Calculated properties

Q: What does r²SCAN-D4//ωB97X-D3(BJ) give for gaseous Cu(acac)(thf) (name: (acetylacetonato)(tetrahydrofuran)copper) (remark: not checked against measurements; the ion is at best metastable; a dipole-bound anion wouldn't show in this basis)?
A: The electron affinity (adiabatic, anion in loosely held pieces) is -0.11 eV.

Q: What does r2SCAN give for Ni interstitial migration in cubic Y2O3 (path: the lowest for long-range travel, charge 0) (remark: a rival form or path lies close; not checked against measurements)?
A: The Em(ΔV/V0 = -1.5%, hydrostatic strain) is 1.515 eV, the Em(ΔV/V0 = +1.5%, hydrostatic strain) is 1.629 eV, the activation energy for migration in the most favorable orientation, uniaxially stressed along [110] to -1% strain is 1.529 eV and the activation energy for migration in the most favorable orientation, uniaxially stressed along [110] to +1% strain is 1.562 eV.

Task: estimate the HSE06 result for As on Se's site in zinc-blende ZnSe (F-43m) (net spin 0 μB at charge +1 and 1 μB at charge 0) (remark: from an extrapolated curve; such values missed their lab check).
Answer: relaxation energy in charge state +1, from the equilibrium geometry of charge state 0 0.47 eV

Task: estimate the harmonic transition-state theory on rev-vdW-DF2 result for SiH3Cl* dissociation into SiH3* and Cl* on Si-terminated Mo3Si(110) with 7.4 preadsorbed Br atoms per nm² (slab cell with a surface area of 1.35 nm²) (remark: this method missed its lab check on clean surfaces' barriers; the layer rearranges into a higher form than its reference, and a lower one may exist).
Answer: base-10 logarithm of the forward reaction rate constant in s⁻¹ at 200 °C -2.5, base-10 logarithm of the forward reaction rate constant in s⁻¹ at 300 °C -0.3, base-10 logarithm of the forward reaction rate constant in s⁻¹ at 400 °C 1.3 and log10 of the reactive sticking coefficient at 300 °C, neglecting site blocking by the layer -13.2